DFT results

crystal; symmetry; system; functional; remark; result
La2Pd3InSn4; P-4m2; neutral Sn vacancy (site 3 of 3), 30-atom cell; r2SCAN; -; near-Fermi-level density of states (DOS, window half-width ≈ 0.4 eV) 0.447 states/eV per atom
ZrW2MoS8; Cm; Li_{i}^{0} defect, 24-atom cell; HSE03; doubtful: the cells may differ in a second way, such as a distortion that only some of them made, so their differences needn't come from the stated change; near-Fermi-level density of states (DOS, window half-width ≈ 0.4 eV) 0.143 states/eV per atom
Ti2PdZn; F-43m; Mn_{Ti} defect (next to 4 Pd and 4 Ti), 1 in 16; r2SCAN; -; "near-Fermi-level density of states (DOS, window half-width ≈ 0.4 eV) 0.704 states/eV per atom; spin polarisation near the Fermi level 52.92 %; total magnetic moment per cell 21.84 μB; maximum local spin moment 4.006 μB"
Hf2Zr2SiC2; Cmcm; -; AM05; -; near-Fermi-level density of states (DOS, window half-width ≈ 0.4 eV) 0.467 states/eV per atom
La2Y2O; P4/mmm; Y_{i}^{0} defect, 30-atom cell; r2SCAN+rVV10; -; near-Fermi-level density of states (DOS, window half-width ≈ 0.4 eV) 0.904 states/eV per atom
Cu2Sn3; P63/mmc; -; r2SCAN; -; near-Fermi-level density of states (DOS, window half-width ≈ 0.4 eV) 0.380 states/eV per atom
HfZrNb2Sn2; I4mm; -; OFR2; -; near-Fermi-level density of states (DOS, window half-width ≈ 0.4 eV) 0.596 states/eV per atom
Ca2Pd4AlGe3; P-4m2; -; rev-vdW-DF2; -; near-Fermi-level density of states (DOS, window half-width ≈ 0.4 eV) 0.509 states/eV per atom
Sr3CaAl8; P3m1; N_{i}^{0} defect, 36-atom cell; LDA; -; near-Fermi-level density of states (DOS, window half-width ≈ 0.4 eV) 0.486 states/eV per atom
Au5Ag4Zn4; P-1; neutral Ag-on-Au antisite (next to 3 Ag, 4 Au and 5 Zn), 26-atom cell; HSE06; doubtful; near-Fermi-level density of states (DOS, window half-width ≈ 0.4 eV) 0.270 states/eV per atom
platinum diselenide; C2/m; -; LDA; -; near-Fermi-level density of states (DOS, window half-width ≈ 0.4 eV) 0.195 states/eV per atom
LaZnAl; P4/nmm; -; r2SCAN; -; near-Fermi-level density of states (DOS, window half-width ≈ 0.4 eV) 0.692 states/eV per atom
tantalum; P63/mmc; -; r2SCAN; -; near-Fermi-level density of states (DOS, window half-width ≈ 0.4 eV) 0.714 states/eV per atom
Hf3ZrTaS10; P3m1; -; r2SCAN+D3(BJ); -; near-Fermi-level density of states (DOS, window half-width ≈ 0.4 eV) 0.207 states/eV per atom
VCr6; C2/m; -; PBEsol; -; near-Fermi-level density of states (DOS, window half-width ≈ 0.4 eV) 0.635 states/eV per atom
Pd2SnSe3; P-3; V_{Se}^{0} defect, 36-atom cell; PBEsol; -; near-Fermi-level density of states (DOS, window half-width ≈ 0.4 eV) 0.452 states/eV per atom